Computed values

DFT-r2SCAN run on In2HfSe4 (space group P3m1, no. 156) finished: average volume per atom = 29 A^3/atom